Ga8Al2AsPSb8 (space group Cm)
functional: PBEsol
enthalpy of formation: -0.13 eV atom⁻¹